First-principles data

FeCoZn [I4mm], (100) surface, 11.4 Å film; HSE (remark: doubtful: it includes the strain energy of another functional's geometry); surface energy 1.78 J/m²
Ni2W, (110)-cut slab, approx. thickness: 11 Å, orientation: {111} (parent cubic basis); GGA-PBEsol; density of states within about 0.2 eV of the Fermi level 0.727 states/eV per atom
In2GaAl3Sb6 [P-4m2], neutral Sb vacancy (site 3 of 3), 24-atom cell; r²SCAN; mean outward shift of the defect site's first shell of neighbours -0.206 Å; largest shift of a host atom 1.338 Å
orthorhombic GaPd2Y [Pnma, #62]; optPBE-vdW (remark: doubtful: it includes the strain energy of another functional's geometry); formation energy -0.88 eV per atom
Mo3Se10W2, tellurium substituting for selenium (Te(Se)) (site 2 of 5) in a sheet, substitution level 1/20; TASK (remark: doubtful); electron affinity 3.48 eV
monoclinic As3BrHg2 (010) surface [C2/c, #15], 9.3-Å-thick slab; DFT-LDA (remark: doubtful: it includes the strain energy of another functional's geometry); surface energy 0.84 J/m²
hexagonal BiC2Sc4Zn (11-20) surface [P-6m2, #187], 6.7-Å-thick slab; r²SCAN; mean distance to the nearest neighbour 2.289 Å; distance between the film's outermost nuclei 6.088 Å; shortest distance between two atoms 2.103 Å
VPd3 [Pm-3m], Sn substituting for Pd, 1 in 24; r²SCAN (remark: not the ground state; doubtful); density of states within about 0.4 eV of the Fermi level 0.715 states/eV per atom; spin polarisation near the Fermi level 65.80 %; net spin moment of the cell 14.52 μB